Simulation summary

rev-vdW-DF2//r2SCAN+rVV10 gives the reaction HfCl4 → HfCl3* + Cl* at a full inhibitor layer of 1,3-diisopropylimidazol-2-ylidene (bound by IiPr → C9H15N2* + ½ H2; 1.3 per nm²), less one molecule per cell, on bare W(110) surface (1.48 nm² cell) (remark: not checked against measurements; from a constrained structure, not a true saddle) a transition-state energy relative to the separated reactants of -2.45 eV, an energy barrier with respect to the adsorbed state of 0.45 eV and a shift of the transition-state energy by the inhibitor, inhibited less uninhibited surface, each at its best site of 0.17 eV.